Computed values

[DFT-r2SCAN] Sr2Pd3InGe4 [P-4m2], neutral O interstitial, 30-atom cell: largest displacement of a host atom = 0.256 angstrom
[DFT-r2SCAN] C4 Mo2 Si1 Ti1 [P3m1], Oᵢ×, 32-atom supercell: largest displacement of a host atom = 0.521 angstrom
[DFT-r2SCAN] Ba2ScIrO6 [Fm-3m], neutral Sc interstitial, 30-atom cell: largest displacement of a host atom = 2.352 angstrom
[DFT-r2SCAN] Al2 Ca2 Ga1 [C2/m], Ga_Al× (9-fold site), 30-atom supercell: largest displacement of a host atom = 0.038 angstrom
[DFT-r2SCAN] TaNbSn4 [I4/mcm], neutral Sn vacancy, 24-atom cell: largest displacement of a host atom = 0.907 angstrom
[DFT-r2SCAN] Hf1 O4 Si1 [I4₁/amd], Vac_O×, 36-atom supercell: largest displacement of a host atom = 0.229 angstrom
[DFT-r2SCAN] Bi1 Li2 Te4 Y1 [P2/m], Teᵢ×, 32-atom supercell: largest displacement of a host atom = 1.887 angstrom
[DFT-r2SCAN] YRu2GeC [Cmcm], neutral C interstitial, 30-atom cell: largest displacement of a host atom = 0.252 angstrom
[DFT-r2SCAN] Ag1 C2 K1 [P4/mmm], Kᵢ×, 32-atom supercell: largest displacement of a host atom = 1.492 angstrom
[DFT-r2SCAN] Hf5AlSn2 [C2/c], neutral Hf vacancy (15-fold site), 32-atom cell: largest displacement of a host atom = 0.119 angstrom
[DFT-r2SCAN] Al1 Ca2 Ge4 Pt3 [P4̄m2], Geᵢ×, 30-atom supercell: largest displacement of a host atom = 1.062 angstrom
[DFT-r2SCAN] Ag1 F6 K1 Ru1 [P312], Kᵢ×, 27-atom supercell: largest displacement of a host atom = 0.744 angstrom
[DFT-r2SCAN] Ag7 Cu1 [I4/mmm], Oᵢ×, 32-atom supercell: largest displacement of a host atom = 0.270 angstrom
[DFT-r2SCAN] Pb1 S2 Sn1 [P1̄], Vac_Sn×, 32-atom supercell (remark: doubtful: the cells may differ in a second way, such as a distortion that only some of them made, so their differences needn't come from the stated change): largest displacement of a host atom = 0.422 angstrom
[DFT-r2SCAN] Al2 N1 P1 [P4̄m2], Cuᵢ×, 32-atom supercell: largest displacement of a host atom = 1.639 angstrom
[DFT-r2SCAN] Al2CO [I-42d], neutral He interstitial, 32-atom cell: largest displacement of a host atom = 0.080 angstrom
[DFT-r2SCAN] InGaS2 [I4/mcm], neutral S interstitial, 32-atom cell: largest displacement of a host atom = 0.991 angstrom
[DFT-r2SCAN] N2 S2 Si1 V2 [P6̄m2], Siᵢ×, 28-atom supercell: largest displacement of a host atom = 0.546 angstrom
[DFT-r2SCAN] Al2 P1 Ti6 [P6̄2m], Vac_Ti× (13-fold site), 54-atom supercell: largest displacement of a host atom = 0.217 angstrom
[DFT-r2SCAN] Al4 O7 Zn1 [C2/c], Hᵢ×, 48-atom supercell: largest displacement of a host atom = 0.471 angstrom
[DFT-r2SCAN] Cu2 La2 Mg1 [P4/mbm], Vac_Cu×, 30-atom supercell: largest displacement of a host atom = 0.140 angstrom
[DFT-r2SCAN] Ag3 Al2 Sr1 [Cmcm], Nᵢ×, 24-atom supercell: largest displacement of a host atom = 0.348 angstrom
[DFT-PBEsol] Ga1 N1 Nb2 [P6₃/mmc], Arᵢ×, 32-atom supercell: largest displacement of a host atom = 1.336 angstrom
[DFT-r2SCAN] Mg1 S4 Se4 Zn7 [P1], Seᵢ×, 32-atom supercell: largest displacement of a host atom = 1.207 angstrom
[DFT-r2SCAN] As1 Bi1 Ca2 [P4/mmm], Biᵢ×, 32-atom supercell: largest displacement of a host atom = 0.605 angstrom
[DFT-r2SCAN] TaNO [I41md], neutral O vacancy, 30-atom cell: largest displacement of a host atom = 0.113 angstrom
[DFT-PBEsol] Ge1 O4 Sr2 [I4/mmm], Geᵢ×, 35-atom supercell: largest displacement of a host atom = 1.509 angstrom
[DFT-r2SCAN] ScAsTe [P4/nmm], neutral Sc interstitial, 24-atom cell: largest displacement of a host atom = 0.318 angstrom
[DFT-r2SCAN] Cd2 S6 Te1 Zn5 [R3m], Hᵢ×, 42-atom supercell: largest displacement of a host atom = 0.098 angstrom
[DFT-r2SCAN] Co1 Ir1 La1 O6 [P312], Vac_O×, 27-atom supercell: largest displacement of a host atom = 0.215 angstrom
[DFT-r2SCAN] HfTiMoCu [P4mm], neutral Mo-on-Hf antisite, 32-atom cell: largest displacement of a host atom = 0.108 angstrom
[DFT-r2SCAN] In1 K1 O2 [R3̄m], Kᵢ×, 28-atom supercell: largest displacement of a host atom = 0.613 angstrom